| crystal | functional | result |
|---|---|---|
| Σ19(116) Mo GB (variant 2) with S_i at site 3 | DFT-r2SCAN | segregation energy normalized by the number of defects -2.69 eV; grain boundary energy 0.81 J m-2; volume expansion per unit boundary area 0.558 Å; RA 1.113 fΩ m² |
| oxygen adsorbed on Ag(111) strained by +0.5% | the mean of r²SCAN and BEEF-vdW | Ead of O at 1/4 ML coverage -0.38 eV; ΔE_ads(O, 1/4 → 1/2 ML) 0.57 eV; incremental adsorption energy of O from 1/2 to 1 ML coverage 1.58 eV; ΔΦ at 1/4 ML 1.19 eV; ν⊥(O) at 1/4 ML 359 cm^-1; surface–subsurface layer swap energy with adsorbed O 0.00 eV per atom |
| atom of arsenic moving along Si(III)-O-Si(IV) bridge 4 (bridging angle 129°) at the model A interface between (110)-oriented silicon and SiO2 | DFT-HSE06 | E_f (relative to the atom in c-Si) 3.00 eV; site energy difference (final site minus initial site) 0.220 eV; Em 0.55 eV |
| O-doped Cu Σ5(100) twist GB (interstitial site 2) | r²SCAN (on a learned potential's structure) | RA 0.516 fΩ m² |
| P-on-Ge substitutional defect in the amorphous Ti0.50(Si,Ge)0.50 overlayer on Si0.5Ge0.5 (contact sample 7, site 3, neighbouring atoms: 1 Ti and 3 Si) | DFT-r2SCAN | dopant-induced volume change ΔV -5.46 Å^3; residual energy after dopant removal -9e-05 eV; magnitude of the residual volume change after removing the dopant 0.13 Å^3 |
| Ga impurity occupying the Si site with 2 Ge and 2 Si neighbours on the film side of the interface between Si0.5Ge0.5 and amorphous Ti0.50(Si,Ge)0.50 (site 1, sample 11) | HSE06+SOC | segregation energy relative to the bulk -0.81 eV; ΔΦBn 0.145 eV |
| oxygen on a monolayer of Sc on Zr(0001) at -1.6% strain | the mean of r²SCAN and BEEF-vdW | Ead of O at 1/4 ML coverage -6.08 eV; surface–subsurface layer swap energy with adsorbed O 0.48 eV per atom |
| O_ads on Ru(0001) covered with one monolayer of Pd (strain = -1.3%) | the mean of r²SCAN and BEEF-vdW | Ead of O at 1/4 ML coverage -0.69 eV; ΔE_ads(O, 1/4 → 1/2 ML) 0 eV; incremental adsorption energy of O from 1/2 to 1 ML coverage 1.31 eV; ΔΦ at 1/4 ML 0.99 eV; ν⊥(O) at 1/4 ML 461 cm^-1; surface–subsurface layer swap energy with adsorbed O -0.17 eV per atom |